Computed values

hydroxylated α-Al2O3(0001), with 15.3 bridging OH per nm², gain peak (mostly the bend of OH bonded to two Al and Ru) in the infrared difference spectrum (after less before, reacting groups only, field normal to the surface, 20 cm-1 line width) of the step Ru(dmbd)(CO)3 → Ru(dmbd)(CO)2* + CO (dmbd = 2,3-dimethylbutadiene), 1.4 nm² cell / r2SCAN+rVV10 (remark: not checked against measurements; the product may have lower forms) / infrared intensity gained (per cell, as that of one line of the same height): 45 km/mol
SH/H-terminated Ge(100)-(2×1) (one of each per dimer, all SH on the same side of the dimer row), gain peak (mostly the Ge-H stretch of GeH bonded to three Ge) in the infrared difference spectrum (after less before, reacting groups only, field normal to the surface, 20 cm-1 line width) of the step S-H* + HfCl4 → S-HfCl3* + HCl, 1.3 nm² supercell / r2SCAN+rVV10 (remark: not checked against measurements; the product may have lower forms) / infrared intensity gained (per cell, as that of one line of the same height): 17 km/mol
α-cristobalite SiO2(101) surface with 4.9 single silanol groups per nm², gain peak (mostly the antisymmetric N-C stretch of CH3 bonded to N; the lower in wavenumber of 2 such) in the infrared difference spectrum (after less before, reacting groups only, field normal to the surface, 20 cm-1 line width) of the step O-H* + HfCp(NMe2)3 → O-Hf(NMe2)3* + CpH, 1.6 nm² supercell / r2SCAN+rVV10 (remark: not checked against measurements; the product may have lower forms) / infrared intensity gained (per cell, as that of one line of the same height): 12 km/mol
(-111) facet of monoclinic HfO2 hydroxylated to 2.3 terminal and 2.3 bridging OH sites per nm², gain peak (mostly the antisymmetric C-H stretch of CH3 bonded to C; the lower in wavenumber of 2 such) in the infrared difference spectrum (after less before, reacting groups only, field normal to the surface, 20 cm-1 line width) of the step O-H* + AlEt3 → O-AlEt2* + C2H6, 1.3 nm² supercell / r2SCAN+rVV10 (remark: not checked against measurements; the product may have lower forms) / infrared intensity gained (per cell, as that of one line of the same height): 76 km/mol
adsorbate-free W(110), gain peak (mostly the C-O stretch of CO bonded to Mo; the higher in wavenumber of 2 such) in the infrared difference spectrum (after less before, reacting groups only, field normal to the surface, 20 cm-1 line width) of the step Mo(CO)6 → Mo(CO)5* + CO*, 1.1 nm² supercell / r2SCAN+rVV10 (remark: not checked against measurements; the product may have lower forms) / infrared intensity gained (per cell, as that of one line of the same height): 630 km/mol
p(2×2)-O on Ru(0001) at a quarter monolayer in hcp hollows, gain peak (mostly the C-H stretch of CH3 bonded to N; the 3rd highest in wavenumber of 3 such) in the infrared difference spectrum (after less before, reacting groups only, field normal to the surface, 20 cm-1 line width) of the step Ti(NMe2)4 → Ti(NMe2)3* + NMe2*, 1.0 nm² supercell / r2SCAN+rVV10 (remark: not checked against measurements; the product may have lower forms) / infrared intensity gained (per cell, as that of one line of the same height): 40 km/mol
hydroxyl-bearing (111) face of Y2O3 (bixbyite structure) with 3.1 OH per nm² in bridging sites, gain peak (mostly the antisymmetric deformation of CH3 bonded to Si; the lower in wavenumber of 2 such) in the infrared difference spectrum (after less before, reacting groups only, field normal to the surface, 20 cm-1 line width) of the step O-H* + SiMe3(NMe2) → O-SiMe3* + HNMe2, 1.9 nm² supercell / r2SCAN+rVV10 (remark: not checked against measurements; the product may have lower forms) / infrared intensity gained (per cell, as that of one line of the same height): 3.6 km/mol
otherwise H-covered Si0.25Ge0.75(001)-2×1, gain peak (mostly the symmetric stretch of H bonded to B and Si) in the infrared difference spectrum (after less before, reacting groups only, field normal to the surface, 20 cm-1 line width) of the step B2H6(g) → BH3* + BH3(g) (at the two atoms of one dimer (bare Si and bare Si)), 2.5 nm² cell / r2SCAN+rVV10 (remark: not checked against measurements; the product may have lower forms) / infrared intensity gained (per cell, as that of one line of the same height): 5.6 km/mol
H-terminated Si(100)-(2×1) (one H per dimer atom), gain peak (mostly the C-C stretch of CH3 bonded to C) in the infrared difference spectrum (after less before, reacting groups only, field normal to the surface, 20 cm-1 line width) of the step Si-H* + Mo(NtBu)2(NMe2)2 → Si-Mo(NtBu)2(NMe2)* + HNMe2, 1.2 nm² supercell / r2SCAN+rVV10 (remark: not checked against measurements; the product may have lower forms) / infrared intensity gained (per cell, as that of one line of the same height): 10 km/mol
adsorbate-free Rh(111), gain peak (mostly the symmetric N-H stretch of NH2 bonded to two Rh) in the infrared difference spectrum (after less before, reacting groups only, field normal to the surface, 20 cm-1 line width) of the step N2H4 → NH2* + NH2* (N2H4 dissociates at its N-N bond), 1.0 nm² supercell / r2SCAN+rVV10 (remark: not checked against measurements; the product may have lower forms) / infrared intensity gained (per cell, as that of one line of the same height): 3.0 km/mol
bare rutile TiO2(110), gain peak (mostly the Mo-O stretch of O bonded to Mo) in the infrared difference spectrum (after less before, reacting groups only, field normal to the surface, 20 cm-1 line width) of the step MoO2Cl2 → MoO2Cl* + Cl*, 1.1 nm² cell / r2SCAN+rVV10 (remark: not checked against measurements; the product may have lower forms) / infrared intensity gained (per cell, as that of one line of the same height): 78 km/mol
bare monoclinic ZrO2 (-111) slab, gain peak (mostly the antisymmetric deformation of CH3 bonded to Si) in the infrared difference spectrum (after less before, reacting groups only, field normal to the surface, 20 cm-1 line width) of the step SiMe3(NMe2) → SiMe3* + NMe2*, 1.3 nm² supercell / r2SCAN+rVV10 (remark: not checked against measurements; the product may have lower forms) / infrared intensity gained (per cell, as that of one line of the same height): 5.3 km/mol